First-principles data

crystal & space group & functional & result \\
\hline
MgCrO(PO$_4$) & C2/c & r2SCAN+U & magnitude of e²qQ/h at the Cr site 54.2 MHz; highest zero-field quadrupole resonance frequency of the Cr nuclei 27.4 MHz; EFG V$_{zz}$ (P) 1.12 ×10²¹ V/m²; asymmetry parameter η of the P EFG tensor 0.25 \\
Hg3Ta2(SO4)F10 & Fdd2 & r2SCAN+rVV10 & magnitude of e²qQ/h at the S site 4.73 MHz; highest zero-field quadrupole resonance frequency of the S nuclei 2.38 MHz \\
HfZrN$_2$ & P6$_3$/mmc & r²SCAN & magnitude of e²qQ/h at the Zr site 8.00 MHz; highest zero-field quadrupole resonance frequency of the Zr nuclei 2.40 MHz; EFG V$_{zz}$ (N) -0.55 ×10²¹ V/m²; asymmetry parameter η of the N EFG tensor 0.00; magnitude of e²qQ/h at the N site 0.270 MHz; highest zero-field quadrupole resonance frequency of the N nuclei 0.202 MHz \\
CuNi$_3$S$_8$ & R$\bar{3}$ & r²SCAN & magnitude of e²qQ/h at the Ni site 5.24 MHz; highest zero-field quadrupole resonance frequency of the Ni nuclei 2.74 MHz \\
Zr$_2$GaN & R3m & r²SCAN & magnitude of e²qQ/h at the N site 0.058 MHz; highest zero-field quadrupole resonance frequency of the N nuclei 0.043 MHz \\
La$_2$PdPtCu & P2$_1$/m & r²SCAN & magnitude of e²qQ/h at the Cu site 7.85 MHz; highest zero-field quadrupole resonance frequency of the Cu nuclei 4.01 MHz \\
MnZr2TiS6 & R3 & r²SCAN & magnitude of e²qQ/h at the Ti site 22.9 MHz; highest zero-field quadrupole resonance frequency of the Ti nuclei 4.84 MHz \\
ZnInAlF6 & Imma & r²SCAN & magnitude of e²qQ/h at the In site 110 MHz; highest zero-field quadrupole resonance frequency of the In nuclei 18.3 MHz; EFG V$_{zz}$ (Al) 1.20 ×10²¹ V/m²; asymmetry parameter η of the Al EFG tensor 0.08; magnitude of e²qQ/h at the Al site 4.27 MHz; highest zero-field quadrupole resonance frequency of the Al nuclei 1.28 MHz \\
C11H16BNO4 & P21 & r2SCAN+rVV10 & magnitude of e²qQ/h at the N site 1.52 MHz; highest zero-field quadrupole resonance frequency of the N nuclei 1.50 MHz \\
MgNbF6 & C2/m & r²SCAN & magnitude of e²qQ/h at the Nb site 96.4 MHz; highest zero-field quadrupole resonance frequency of the Nb nuclei 15.2 MHz \\
Ba$_4$OSe$_2$S & Imma & r2SCAN+rVV10 & magnitude of e²qQ/h at the S site 1.60 MHz; highest zero-field quadrupole resonance frequency of the S nuclei 0.892 MHz \\
Ni8Bi8SI & P4 & r²SCAN & magnitude of e²qQ/h at the I site 376 MHz; highest zero-field quadrupole resonance frequency of the I nuclei 113 MHz \\
Sc$_4$CoGa & C2/c & r²SCAN & magnitude of e²qQ/h at the Ga site 30.6 MHz; highest zero-field quadrupole resonance frequency of the Ga nuclei 15.7 MHz \\
Rb$_2$CaZn$_3$F$_{12}$ & R$\bar{3}$m & r²SCAN & magnitude of e²qQ/h at the Ca site 4.70 MHz; highest zero-field quadrupole resonance frequency of the Ca nuclei 1.01 MHz; EFG V$_{zz}$ (Zn) 1.08 ×10²¹ V/m²; asymmetry parameter η of the Zn EFG tensor 0.96; magnitude of e²qQ/h at the Zn site 3.20 MHz; highest zero-field quadrupole resonance frequency of the Zn nuclei 0.851 MHz \\
RbInP$_2$Se$_6$ & P$\bar{1}$ & r2SCAN+rVV10 & magnitude of e²qQ/h at the In site 44.2 MHz; highest zero-field quadrupole resonance frequency of the In nuclei 7.06 MHz \\
TiVO$_4$ & Pmn2$_1$ & r2SCAN+U & magnitude of e²qQ/h at the V site 7.88 MHz; highest zero-field quadrupole resonance frequency of the V nuclei 1.69 MHz \\
AuCl$_2$K & R-3m & r2SCAN+rVV10 & magnitude of e²qQ/h at the Cl site 35.9 MHz; highest zero-field quadrupole resonance frequency of the Cl nuclei 17.9 MHz \\
pauflerite (VO(SO$_4$)) & - & r2SCAN+U & magnitude of e²qQ/h at the S site 2.38 MHz; highest zero-field quadrupole resonance frequency of the S nuclei 1.37 MHz \\
BaBeTh$_2$N$_4$ & Cmcm & r²SCAN & magnitude of e²qQ/h at the Be site 1.21 MHz; highest zero-field quadrupole resonance frequency of the Be nuclei 0.612 MHz; EFG V$_{zz}$ (Th) 17.1 ×10²¹ V/m²; asymmetry parameter η of the Th EFG tensor 0.14; magnitude of e²qQ/h at the Th site 1288 MHz; highest zero-field quadrupole resonance frequency of the Th nuclei 385 MHz \\
Zn$_2$(O$_2$)F$_4$ & C2/m & r2SCAN+rVV10 & magnitude of e²qQ/h at the O site 8.87 MHz; highest zero-field quadrupole resonance frequency of the O nuclei 2.66 MHz \\
Ag$_2$GaAl & Pmm2 & r²SCAN & magnitude of e²qQ/h at the Al site 5.17 MHz; highest zero-field quadrupole resonance frequency of the Al nuclei 1.40 MHz \\
HfTaGa & Ima2 & r²SCAN & magnitude of e²qQ/h at the Ta site 774 MHz; highest zero-field quadrupole resonance frequency of the Ta nuclei 159 MHz; EFG V$_{zz}$ (Ga) 6.57 ×10²¹ V/m²; asymmetry parameter η of the Ga EFG tensor 0.03; magnitude of e²qQ/h at the Ga site 27.2 MHz; highest zero-field quadrupole resonance frequency of the Ga nuclei 13.6 MHz \\
K$_4$CuAgSb$_2$ & C2/m & r2SCAN+rVV10 & magnitude of e²qQ/h at the Cu site 41.1 MHz; highest zero-field quadrupole resonance frequency of the Cu nuclei 20.5 MHz; EFG V$_{zz}$ (Ag) -19.2 ×10²¹ V/m²; asymmetry parameter η of the Ag EFG tensor 0.10; EFG V$_{zz}$ (Sb) 7.97 ×10²¹ V/m²; asymmetry parameter η of the Sb EFG tensor 0.39 \\
Nb$_2$RuAu & P4/mmm & r²SCAN & magnitude of e²qQ/h at the Ru site 84.0 MHz; highest zero-field quadrupole resonance frequency of the Ru nuclei 25.2 MHz \\
ScMn6GaSn5 & P-6m2 & r²SCAN & magnitude of e²qQ/h at the Mn site 37.8 MHz; highest zero-field quadrupole resonance frequency of the Mn nuclei 10.7 MHz; EFG V$_{zz}$ (Ga) -9.49 ×10²¹ V/m²; asymmetry parameter η of the Ga EFG tensor 0.36; magnitude of e²qQ/h at the Ga site 39.3 MHz; highest zero-field quadrupole resonance frequency of the Ga nuclei 20.1 MHz \\
La2PdScO6 & C2/m & r²SCAN & magnitude of e²qQ/h at the Sc site 8.90 MHz; highest zero-field quadrupole resonance frequency of the Sc nuclei 1.73 MHz \\
Zr2GeSiTe2 & P-4m2 & r2SCAN+rVV10 & magnitude of e²qQ/h at the Ge site 73.0 MHz; highest zero-field quadrupole resonance frequency of the Ge nuclei 12.2 MHz; EFG V$_{zz}$ (Si) -6.52 ×10²¹ V/m²; asymmetry parameter η of the Si EFG tensor 0.00; EFG V$_{zz}$ (Te) -2.11 ×10²¹ V/m²; asymmetry parameter η of the Te EFG tensor 0.18 \\
RbScGeSe$_3$ & P2$_1$/m & r2SCAN+rVV10 & magnitude of e²qQ/h at the Sc site 1.54 MHz; highest zero-field quadrupole resonance frequency of the Sc nuclei 0.318 MHz; EFG V$_{zz}$ (Ge) -7.79 ×10²¹ V/m²; asymmetry parameter η of the Ge EFG tensor 0.35; magnitude of e²qQ/h at the Ge site 36.9 MHz; highest zero-field quadrupole resonance frequency of the Ge nuclei 6.09 MHz \\
MgIn$_6$Ga$_2$ & Immm & r²SCAN & magnitude of e²qQ/h at the Ga site 12.4 MHz; highest zero-field quadrupole resonance frequency of the Ga nuclei 6.30 MHz \\
RbSrZnBr$_5$ & C2/c & r2SCAN+rVV10 & magnitude of e²qQ/h at the Sr site 46.3 MHz; highest zero-field quadrupole resonance frequency of the Sr nuclei 7.68 MHz; EFG V$_{zz}$ (Zn) -1.13 ×10²¹ V/m²; asymmetry parameter η of the Zn EFG tensor 0.61; magnitude of e²qQ/h at the Zn site 3.33 MHz; highest zero-field quadrupole resonance frequency of the Zn nuclei 0.938 MHz \\
CuReCl$_6$ & C2/m & r2SCAN+rVV10 & magnitude of e²qQ/h at the Re site 481 MHz; highest zero-field quadrupole resonance frequency of the Re nuclei 129 MHz \\
HgInS & C2/m & r2SCAN+rVV10 & magnitude of e²qQ/h at the S site 7.01 MHz; highest zero-field quadrupole resonance frequency of the S nuclei 3.51 MHz \\